DFT results

crystal & space group & case & method & result \\
\hline
CaMnGe2O6 & C2/c & - & r²SCAN+U & root-mean-square displacement of calcium atoms along a at 298 K 0.097 angstrom; r.m.s. amplitude of vibration of calcium parallel to the b axis at 298 K 0.085 angstrom; root mean square atomic displacement (Ca, ∥ c, 298 K) 0.086 angstrom; root-mean-square displacement of manganese atoms along a at 298 K 0.081 angstrom; r.m.s. amplitude of vibration of manganese parallel to the b axis at 298 K 0.082 angstrom; root mean square atomic displacement (Mn, ∥ c, 298 K) 0.078 angstrom \\
Ag₂S₃ & Fdd2 & S 2p core level, reference: 2H-TaS2, in space group 194 & r²SCAN & binding energy relative to the valence band maximum 163.01 eV; core-level shift 2.20 eV; core-level binding energy shift due to initial-state effects 1.79 eV; screening contribution to ΔEB 0.41 eV \\